gaseous SeH(SH)⁻, doublet, anion of: hydrido(sulfanyl)selenium by ωB97X-D3(BJ) → harmonic wavenumber (mode 1 of 6 in ascending order) 191 cm-1, harmonic wavenumber (mode 2 of 6 in ascending order) 202 cm-1, harmonic wavenumber (mode 3 of 6 in ascending order) 373 cm-1, harmonic wavenumber (mode 4 of 6 in ascending order) 425 cm-1, harmonic wavenumber (mode 5 of 6 in ascending order) 2476 cm-1, harmonic wavenumber (mode 6 of 6 in ascending order) 2757 cm-1
gaseous ReBr3, name: rhenium tribromide by ωB97X-D3(BJ) → harmonic wavenumber (mode 1 of 6 in ascending order) 20 cm-1, harmonic wavenumber (mode 2 of 6 in ascending order) 58 cm-1, harmonic wavenumber (mode 3 of 6 in ascending order) 83 cm-1, harmonic wavenumber (mode 4 of 6 in ascending order) 248 cm-1, harmonic wavenumber (mode 5 of 6 in ascending order) 289 cm-1, harmonic wavenumber (mode 6 of 6 in ascending order) 302 cm-1
zinc blende InP, Si-vacancy pair (Si_In–Vac_In), charge -2, Cs symmetry, local vibrational mode: the 3rd highest of 6 found about its light atoms by PBEsol at r²SCAN's lattice (remark: further local modes may be missing) → harmonic wavenumber (64-site cell, one k-point) 379 cm-1
amorphous SiO2 slab bearing 4.1 OH per square nanometer of surface, gain peak (mostly the O-H stretch of hydrogen-bonded OH bonded to Si; the higher in wavenumber of 2 such) in the infrared difference spectrum (after less before, reacting groups only, field normal to the surface, 20 cm-1 line width) of the step O-H* + Hf(NEtMe)4 → O-Hf(NEtMe)3* + HNEtMe, 1.5 nm² surface cell by r²SCAN+rVV10 (remark: such values missed their lab check in r2SCAN+rVV10; one small patch, and a learned potential made the glass; the product may have lower forms) → harmonic wavenumber 3440 cm-1
otherwise clean Si(001)-2×1, band of the bend of SiH bonded to Ge and two Si (the higher in wavenumber of 2 such; one mode per cell) at the reacting site before the step H* + Cl* → HCl(g) (at the two atoms of one dimer (Si-H and Ge-Cl)), 2.4 nm² cell by rev-vdW-DF2 → harmonic wavenumber 597 cm-1
clean Co(0001), band of the Co-S stretch of S bonded to C and three Co (mixed with the motion of the slab's own bonds; one mode per cell) at the reacting site after the step EtSH → SEt* + H* (EtSH dissociates at a bond to H), 0.8 nm² surface cell by r²SCAN+rVV10 (remark: such values missed their lab check in r2SCAN+rVV10; the product may have lower forms) → harmonic wavenumber 327 cm-1, harmonic wavenumber with D in place of H 320 cm-1
amorphous InGaZnO4 slab bearing 6.9 OH per square nanometer of surface, band of the O-H stretch of OH bonded to Ga (one mode per cell), 1.2 nm² surface cell by r²SCAN+rVV10 (remark: such values missed their lab check in r2SCAN+rVV10; one small patch, and a learned potential made the glass) → harmonic wavenumber 3812 cm-1, anharmonic wavenumber (Morse estimate) 3626 cm-1, harmonic wavenumber with D in place of H 2775 cm-1
β-Ga2O3 (C2/m), interstitial H next to interstitial O, charge -1, C1 but nearly Cs symmetry, local vibrational mode: the 4th highest of 5 by DFT-r2SCAN (remark: its lab check passed, but had no case like this) → harmonic wavenumber 877 cm-1, harmonic wavenumber (¹⁸O in place of ¹⁶O at the defect's O) 870 cm-1